First-principles data

[DFT-r2SCAN] monoclinic Rb2Ag2HfTe4 [C2/m]: mean distance from the Ag site to its 6 nearest neighbours = 2.867 Å
[DFT-r2SCAN] monoclinic Sr2RuAgZn6 [C2/m]: mean distance from the Ag site to its 6 nearest neighbours = 2.480 Å